First-principles data

Within r2SCAN+rVV10, a (112̄0)-oriented trigonal ordered In₀.₅Ga₀.₅Sb surface in P3m1, #156 (4.5 Å slab) is found to have an EA of 3.79 eV.
Within DFT (PBE), the (110) surface of ZnCl2 in I-42d (6.2 Å film) is found to have an EA of 3.77 eV.